With r²SCAN, we obtain for C2Cl4N3As [Cmcm] (on the lattice of C2Cl4N3P) a hole mass (harmonic mean over directions) of 1.748 m_e.